1. Ag15In4Bi [No. 123], neutral V_In (site 2 of 2), 40-atom supercell: PBEsol DOS within ~0.4 eV of E_F 0.310 states/eV per atom
2. Co2Si [Pnma], Sn substituting for Co (site 1 of 2), 1 in 16: MS0 DOS within ~0.4 eV of E_F 0.433 states/eV per atom, spin polarization near the Fermi level 6.84 %, total magnetization of the cell 8.147 μ_B, highest spin magnetic moment among all atomic sites 1.304 μ_B
3. WAs2 [No. 12], Pt_W, with 8.33% platinum: HSE06 (remark: doubtful: the cell isn't fully relaxed) DOS within ~0.4 eV of E_F 0.270 states/eV per atom
4. C54 TiSi2 [No. 70]: rev-vdW-DF2 DOS within ~0.4 eV of E_F 0.373 states/eV per atom
5. ZrNb3N4 [No. 187], neutral Zr_Nb (site 1 of 2), 32-atom supercell: LDA DOS within ~0.4 eV of E_F 0.282 states/eV per atom
6. Hf2NiGeSi [No. 12]: BEEF-vdW DOS within ~0.4 eV of E_F 0.486 states/eV per atom
7. Mg3RhPt2 [No. 164], Cd_Mg (next to 4 Pt and 4 Rh), sublattice concentration 1/24: r2SCAN+SOC DOS within ~0.4 eV of E_F 0.236 states/eV per atom
8. MgSc3Au2 [No. 123], neutral Mg_Sc (14-fold site), 54-atom supercell: HSE06 DOS within ~0.4 eV of E_F 0.563 states/eV per atom